Cu₃Ni₃Sn₂ (Pmmm, #47), Co_Cu (next to 2 Cu, 6 Ni and 4 Sn), 1/12 substitution / r2SCAN / density of states within about 0.4 eV of the Fermi level 0.499 states/eV per atom / spin polarisation near the Fermi level -3.78 %
HfTi4S10 (P-3m1), neutral S vacancy (site 5 of 5), 45-atom cell, from the pure elements / PET-OMat-S+D3(BJ) (machine-learned potential) / formation energy 3.4 eV
BaCaO₃Pd (C2/c, #15) / vdW-DF-cx / formation energy -2.3 eV per atom
Nb₂S₆V (Cm, #8) / PBEsol (remark: doubtful: it includes the strain energy of another functional's geometry) / formation energy -1.1 eV per atom
Al₃Ba₄GaMg₄ (I4mm, #107) / PET-OMAD-S (machine-learned potential) / transverse speed of sound in a polycrystal 1.829 km/s / elastic Debye temperature 193.7 K
B₄PdPt₅ (C2, #5) / HSE06 / theoretical band gap 0.0 eV
CaPbS₄Sn₂ (Imma, #74) / MACE-MPA-0 (machine-learned potential) / shear modulus (Hill average) 25.25 GPa / Young's modulus (Hill average) 65.82 GPa / highest zone-centre vibration of the computed cell 243.7 cm⁻¹ / Poisson's ratio (Hill average) 0.303 / longitudinal speed of sound in a polycrystal 4.243 km/s / transverse speed of sound in a polycrystal 2.256 km/s
Ga₂Nb₃Ti, (010) thin film, film thickness ~13 Å, plane indexed on the ordered lattice, Zn replacing the outermost Ga atoms / LDA / work function 3.6 eV